{"formula": "O at the asymmetric 61.9° grain boundary (1 -5 5)/(-7 -1 1) (Σ17) in bcc Mo", "case": "lowest arrangement found, 5.64 solute atoms per nm²", "xc": "PBEsol", "remark": "not checked against measurements; a lower structure may exist", "Ē_seg per solute atom from the most stable bulk Mo site, negative if bound [eV]": -2.67}